First-principles data

Q: What does r2SCAN ΔSCF on HSE06 geometries give for an N atom (bonded to 4 Si at 1.79 to 1.97 Å; 1.9 Å into the amorphous Si3N4 from the interface) in a stack of Si(001) with an overlayer of Si3N4 (remark: atoms' shifts narrowly missed their lab check; one small model of the interface)?
A: The N 1s core-electron binding energy shift (ΔCEBE), with the a-Si3N4 interior average set to zero is 1.31 eV.

Task: estimate the rev-vdW-DF2 result for a 5-layer stack of MoS2 in AbA CaC AbA BcB CbC stacking (sites labeled bottom to top, uppercase for anions and lowercase for cations) (remark: not checked against measurements).
Answer: in-plane lattice constant held at the single-layer value 3.163 Å, interlayer binding energy per interface 22.69 meV/Å^2, potential step (top vacuum minus bottom vacuum) -63.3 mV and OOP 2D polarization (positive when pointing up) -0.560 pC/m

Q: What does HISS give for O interstitial in 3:1:2 (In:Ga:Zn) amorphous In-Ga-Zn oxide (site forming a peroxide in charge state 0, one O bonded to Ga (1.89 Å) and In (2.25 Å), the other to two In (2.29 and 2.31 Å)) (remark: a learned potential made the glass; not checked against measurements, and a related check on crystals missed; a single hole may be bound too weakly; one site in one model; a lower form of another sort isn't counted)?
A: The effective U of the defect is -2.04 eV.

Q: What does ωB97M-V/C-PCM//B3LYP-D4 give for the aqueous cleavage of the Si-C bond of Si(OH)3-CH3 (a cluster model of a low-k organosilicate) by two HF (3 further explicit waters, etchant at 1 mol/L, its parts already together, an alternative to the lowest path found, dissociative path) (remark: this method missed its lab check; rough, as a constrained structure stands in for a saddle)?
A: The Gibbs free energy barrier at 25 °C (largest rise from the reactants or any preceding minimum) is 176.2 kJ/mol.

Task: estimate the HSE06-D3(BJ)//r2SCAN+rVV10 result for the reaction C6H6N* + H2 → aniline + H* at a full inhibitor layer of aniline (bound by aniline + OH* → C6H6N* + H2O; 4.2 per nm²) on Cu2O(100) slab with 5.6 bridge-bonded OH per nm² (native Cu oxide model) (surface cell area 1.43 nm²) (remark: r2SCAN+rVV10 missed its lab check on layers' densities and losses; a higher saddle may lie on the way; a lower path may exist).
Answer: apparent activation energy relative to the separated reactants 1.62 eV and highest barrier measured from an on-path minimum 1.60 eV

Q: What does ωB97M-V/C-PCM//B3LYP-D4 give for aqueous Ge-S scission with OH⁻ as the etching species (GeH2(OH)-SGeH3 cluster for GeS2) (3 extra explicit H2O, [etchant] = 1 M, associative pathway) (remark: this method missed its lab check; no saddle was found, so a constrained structure stands in for it)?
A: The Gibbs free energy of TS2 (Ge–S bond cleavage) relative to the separated reactants at 25 °C is 13.7 kJ/mol.

Q: What does HISS give for N on O's site in amorphous In-Ga-Zn oxide (In:Ga:Zn = 1:3:2) (at an O site originally bonded to Ga at 1.86 Å, Ga at 1.89 Å, In at 2.19 Å) (remark: a learned potential made the glass; not checked against measurements, and a related check on crystals missed; one site in one model)?
A: The energy of the oxygen vacancy filling reaction with half a molecule of N2 (defect charge 0 unfilled and -1 filled, Fermi level at the conduction band minimum, negative if favoured) is -1.21 eV and the energy of the oxygen vacancy filling reaction with half a molecule of N2 (defect charge +2 unfilled and -1 filled, Fermi level at the conduction band minimum, negative if favoured) is -2.97 eV.

Task: estimate the DFT (PBEsol) result for the Al-site vacancy at the Al/Cu-terminated (20-1) facet of CuAl (C2/m) (surface atoms displaced to the most stable 1×1 structure found, β = 125° setting) (remark: the same calculation in r2SCAN missed its lab check on pure metals' adatoms; its lowest form is Cu vacancy plus Cu on Al's site; this form of the face wouldn't be stable in equilibrium).
Answer: barrier height for migration along the [0-10] direction 0.77 eV, ΔE_f + ΔE_m for diffusive transport along [0-10], stoichiometric crystal at 300 °C 0.99 eV, diffusion barrier along [0-10] measured from the lowest-energy metastable state on the pathway 0.45 eV, energy barrier to migration at right angles to [0-10] 1.15 eV, activation energy for diffusion perpendicular to [0-10] (formation + migration), stoichiometric crystal at 300 °C 1.37 eV and saddle-point energy E_sp for jumps transverse to [0-10], measured from the unreconstructed defect 0.84 eV

Q: What does transition-state theory on HSE06-D3(BJ)//r2SCAN+rVV10 give for the etch step (*O)3SiF + FNO(g) → (*O)2SiF2 + *ONO (FNO breaking the Si-O back bond) on α-cristobalite SiO2(101) with 4.9 F per nm² (1.63 nm² cell) (remark: r2SCAN+rVV10 missed its lab check on barriers; a lower path may exist)?
A: The log10 reaction rate (s⁻¹ per free site, from gas, 1 Torr, 25 °C) is -8.8, the log10 reaction rate (s⁻¹ per free site, from gas, 1 Torr, 250 °C) is -4.5, the log10 reaction rate (s⁻¹ per free site, from gas, 1 Torr, 600 °C) is -2.0, the log10(k/s⁻¹) for barrier crossing from the adsorbed state at 25 °C is -0.9 and the log10(k/s⁻¹) for barrier crossing from the adsorbed state at 250 °C is 4.2.

Task: estimate the HSE06 ΔSCF on r2SCAN geometries result for an O atom (neighbours Ga at 1.83 Å (which has 4 O), Ga at 1.83 Å (4 O), Zn at 2.05 Å (5 O)) in gallium zinc oxide (amorphous, 1 Ga per 1 Zn) (pristine structure from quench run 1) (remark: not checked against measurements; a learned potential made the glass).
Answer: E_B(O 1s) − ⟨E_B(O 1s, defect-free film)⟩ 0.08 eV

Q: What does HSE06 on r2SCAN+rVV10 geometries give for wurtzite ZnO containing 16.7 at.% strontium relative to total cations (zero external stress, single Zn40Sr8O48 SQS cell, lowest-lying free (unconstrained) switching path found, 48-f.u. cell) (remark: not checked against measurements)?
A: The transition-state energy for polarization switching, relative to the initial polar state is 30.6 meV per formula unit.

Task: estimate the r2SCAN+rVV10 in VASP result for H2Se/fluorinated m-HfO2(-111) (18.3 F nm⁻²) (undissociated, 0.76 molecules/nm²) (remark: not checked against measurements; the surface is metastable, as it has a lower form; a bond of the surface opens).
Answer: adsorption energy E_ads (negative = exothermic) -0.65 eV

Task: estimate the DFT (r2SCAN) result for Sr on Sn's site in rutile SnO2 in P42/mnm.
Answer: net atomic charge of Sr from Bader analysis, defect charge state 0 1.58 e and net atomic charge of Sr from Bader analysis, defect charge state -2 1.60 e

Task: estimate the HSE06 on r2SCAN geometries result for an In atom (bonded to 5 O; to 6 O without the defect; 2.50 Å from the defect) at an O vacancy holding two H (charge +2; as one H on metal and a hydroxyl; the missing O was bonded to 3 In and 1 Zn; nearest metals Zn at 1.7 Å, In at 2.2 Å, In at 2.3 Å, In at 2.5 Å and Zn at 3.0 Å) in amorphous InGaZnO4 (remark: such values missed their lab check, which had only other elements; a learned potential made the glass).
Answer: ¹¹⁵In quadrupole coupling C_Q (eQV_zz/h) 193 MHz

Task: estimate the r2SCAN ΔSCF on HSE06 geometries result for an added C atom (bonded to 1 O at 1.36 Å, 1 C at 1.45 Å and 1 Si at 1.95 Å; 0.4 Å into the amorphous SiO2 from the interface at the C face (000-1) of 4H-SiC) at interstitial C (charge -1; spin moment 1 μB; 0.4 Å into the amorphous SiO2 from the interface at the C face (000-1) of 4H-SiC) in a stack of SiO2 on the polar planes of SiC (4H polytype, model 3) (remark: atoms' shifts narrowly missed their lab check; one small model of the interface; the mean of any spin-split line; a lower structure may be missing; includes this model's interface dipole).
Answer: ΔE_B(C 1s) relative to the mean E_B inside the 4H-SiC without the defect 1.55 eV

Task: estimate the optB86b-vdW on r2SCAN geometries result for a manganese dopant on an aluminum site in TiAl3 in I4/mmm (most favorable crystallographically distinct site, rich conditions limited only by the pure elements or spontaneous vacancies, no other intermetallics or compounds included) (remark: not checked against measurements).
Answer: defect formation energy of dissolved Mn, Ti-rich chemical potentials, bulk Mn reference 0.53 eV and defect formation energy of dissolved Mn, Al-rich chemical potentials, bulk Mn reference 1.07 eV

Task: estimate the LAK on r2SCAN geometries result for a Zn atom (with a share of the trapped electrons; neighbours O at 1.94, 2.03 and 2.07 Å; nearest metal Zn at 2.59 Å; 4.35 Å from the defect) at interstitial H (charge -1; as a hydroxyl; nearest metals Zn at 2.3 Å, Zn at 2.4 Å, Ga at 2.6 Å, Ga at 2.6 Å and Ga at 2.9 Å) in gallium zinc oxide (amorphous, 1 Ga per 2 Zn) (remark: such values missed their lab check; a learned potential made the glass; metals trap two of the electrons, and in HSE06 such forms are almost never as stable as charge +1).
Answer: nuclear quadrupole coupling constant C_Q of ⁶⁷Zn 22.6 MHz and asymmetry parameter η of the electric field gradient tensor 0.44

Q: What does RPBE give for an individual Rh ad-atom on Rh(111) whose topmost layer has one in four atoms replaced by Pb (remark: not checked against measurements; the added element's arrangement is assumed)?
A: The activation energy for adatom hopping along the easiest direction is 0.551 eV and the barrier for replacement of a surface-layer atom by the adatom (exchange process) is 0.936 eV.

Task: estimate the PBE0-D3(BJ)//ωB97X-D3(BJ) result for the reaction Ni(NH2)2(g) + e⁻ → Ni(NH2)(g) + NH2⁺(g) + 2e⁻ (remark: not checked against measurements).
Answer: 0 K thermochemical limit for the reaction 14.43 eV

Task: estimate the harmonic transition-state theory on optB88-vdW//rev-vdW-DF2 result for the reaction Mo(acac)2* + O* → Mo(CH3C(O)CC(CH3)O)(acac)* + OH* on Mo(110) (acac: acetylacetonate) (remark: the same calculation in rev-vdW-DF2 missed its lab check on barriers; the barrier may be too low, as DFT didn't follow the whole path).
Answer: log10(k_f/s⁻¹) at 200 °C, per site at unit coverages -4.8, log10(k_f/s⁻¹) at 300 °C, per site at unit coverages -1.8, log10(k_f/s⁻¹) at 400 °C, per site at unit coverages 0.3 and 300 °C reverse rate constant per site at unit coverages, log10(k/s⁻¹) 3.2

Q: What does r2SCAN on PBEsol geometries give for osmium atoms randomly occupying aluminum lattice sites in Os2Al3 in I4/mmm (defect site fraction 6.0/100 overall, 10% on Al sites, spin-polarized with FM initial guess) (remark: this functional tends to overestimate metals' moments)?
A: The electronic density of states at the Fermi energy, N(E_F) is 0.36 states/(eV atom).

Q: What does rev-vdW-DF2//PBE0-D3(BJ) give for the gas-phase reaction CH3CH2I → C2H5 + I?
A: The Δ_rH(298 K) is 233.1 kJ/mol.

Q: What does DFT (r2SCAN) give for polar orthorhombic HfO2 doped with 6.25% Al (cation-site basis) with both compensating (1.56%) and uncompensated (3.12%) vacancies on the O sites (fully relaxed, one Hf30Al2O61 special quasirandom structure (SQS), single-domain, x_1 along the long axis and x_3 along P, with P referenced to fluorite) (remark: not checked against measurements)?
A: The C11 is 360 GPa, the C22 is 390 GPa, the C33 is 393 GPa, the C23 is 134 GPa, the C13 is 112 GPa and the C12 is 141 GPa.

Q: What does rev-vdW-DF2 give for an adlayer of Cp on Al/Rh-terminated RhAl(110) (1.77 nm² cell) (remark: not checked against measurements; a forced packing, past saturation)?
A: The average formation energy per adsorbate at a coverage of 4.5 nm⁻², relative to gas-phase CH4 and H2 is 5.68 eV.

Q: What does hybrid DFT (HSE06) give for wurtzite AlN containing 33.3 at.% erbium relative to total cations (unstressed, disorder represented by a single Al32Er16N48 quasirandom cell)?
A: The v_L along c at constant D is 6.74 km/s.

Task: estimate the LAK on r2SCAN geometries result for an O atom (bonded to 4 Zn; 3.64 Å from the defect) at interstitial H (charge -1; as H on metal; nearest metals Zn at 1.6 Å, Zn at 1.9 Å, Zn at 2.4 Å, Zn at 2.4 Å and Zn at 2.9 Å) in indium zinc oxide (amorphous, 1 In per 5 Zn) (remark: such values missed their lab check; a learned potential made the glass; usually not the lowest form at this charge).
Answer: ¹⁷O C_Q 3.13 MHz

Q: What does r2SCAN + T-matrix and Boltzmann transport give for a chlorine substitutional in C in Fd-3m (1E20 defects/cc, defect charge +1, free-carrier scattering off) (remark: this method missed its lab check on dopants that give free carriers)?
A: The κ_L (300 K, boundary MFP 20 nm) is 56.1 W m-1 K-1, the κ_L (300 K, boundary MFP 100 nm) is 129 W m-1 K-1 and the κ_L (300 K, boundary MFP 1000 nm) is 228 W m-1 K-1.

Task: estimate the rev-vdW-DF2//r2SCAN+rVV10 result for CoCp(CO)2 adsorbed on Si(100)-(2×1), with one Cl on each dimer atom (undissociated, 0.85 molecules/nm²) (remark: not checked against measurements).
Answer: adsorption energy E_ads (negative = exothermic) -0.39 eV

Task: estimate the harmonic transition-state theory on r2SCAN+rVV10//rev-vdW-DF2 result for the conversion of adsorbed RuCl2(CO)3 and adsorbed boron into adsorbed RuCl(CO)3 and adsorbed BCl on Ru(0001) (remark: the same calculation in rev-vdW-DF2 missed its lab check on barriers).
Answer: log10(k_f/s⁻¹) at 200 °C, per site at unit coverages 4.6, log10(k_f/s⁻¹) at 300 °C, per site at unit coverages 5.9, log10(k_f/s⁻¹) at 400 °C, per site at unit coverages 6.8 and 300 °C reverse rate constant per site at unit coverages, log10(k/s⁻¹) 2.3

Task: estimate the DFT (r2SCAN) result for an antimony dopant on a hafnium site in HfZrO4 in Pc (polar orthorhombic phase, Hf and Zr in alternate (001) planes, charge -1, atom: O with 2 Zr at 2.12 to 2.16 Å, 1 Hf at 2.20 Å and 1 Sb at 2.32 Å, 2.3 Å from the defect).
Answer: O Bader charge q (ground state) -1.32 e and Bader charge difference Δq of O (defective minus pristine crystal) 0.02 e

Task: estimate the ωB97M-V/C-PCM//B3LYP-D4 result for the aqueous cleavage of the Si-Si bond of SiH(OH)-SiH2 in the ring SiH(OH)(SiH2)4 (a cluster model of amorphous silicon) by F⁻ (3 extra explicit H2O, [etchant] = 1 M, associative pathway) (remark: this method missed its lab check).
Answer: Gibbs free energy barrier at 25 °C (largest rise from the reactants or any preceding minimum) 31.5 kJ/mol and common logarithm of the transition-state theory (TST) rate per bond per second in 1 molar etchant at 25 °C 7.3

Q: What does scalar-relativistic r2SCAN give for an isolated neutral Fe–Sb atom pair (lowest electronic state found, unrestricted calculation) (remark: spin-contaminated, so the true ground state's may differ)?
A: The net number of unpaired spins at a separation of 1.6 Å is 1 and the net number of unpaired spins at a separation of 1.8 Å is 3.